Simulation summary

We ran HSE06 on r2SCAN geometries on an In atom (bonded to 6 O; 3.59 Å from the defect) at an O vacancy holding one H (charge -1; as H on metal; the missing O was bonded to 3 In and 1 Ga; nearest metals In at 2.1 Å, In at 2.2 Å, Ga at 2.5 Å, In at 2.7 Å and In at 3.6 Å) in non-crystalline In-Ga oxide of metal composition In:Ga = 3:1 (remark: such values missed their lab check, which had only other elements; a learned potential made the glass; it may ionize in a larger cell; metals trap two of the electrons, and in HSE06 such forms are almost never as stable as charge +1) and found that its ¹¹⁵In C_Q is 196 MHz.
When an In atom (bonded to 6 O; 2.25 Å from the defect) at an O vacancy holding one H (charge +1; as H on metal; the missing O was bonded to 4 In; nearest metals In at 1.9 Å, In at 2.2 Å, In at 2.2 Å, In at 2.7 Å and In at 3.4 Å) in a-In2O3 is calculated with HSE06 on r2SCAN geometries (remark: such values missed their lab check, which had only other elements; a learned potential made the glass), the ¹¹⁵In C_Q is 208 MHz.
We ran r2SCAN with semicore states on an In atom (bonded to 6 O at 2.12 to 2.30 Å) in non-crystalline In-Zn oxide of metal composition In:Zn = 2:1 (defect-free, quenched sample 3) (remark: such values missed their lab check, which had only other elements; a learned potential made the glass; the sign means little, as η is near 1) and found that its ¹¹⁵In C_Q is 176 MHz.
We ran r2SCAN on an In atom (bonded to 5 O; to 6 O without the defect; 1.97 Å from the defect) at an O vacancy (charge +2; the missing O was bonded to 1 In and 2 Ga; nearest metals In at 2.0 Å, Ga at 2.3 Å, Ga at 2.5 Å, Ga at 3.5 Å and Ga at 3.7 Å) in amorphous multicomponent oxide with In, Ga and Zn cations in a mole ratio of 2:3:1 (remark: such values missed their lab check, which had only other elements; a learned potential made the glass; includes a lasting rearrangement of the glass) and found that its ¹¹⁵In C_Q is 161 MHz and its EFG tensor asymmetry is 0.54.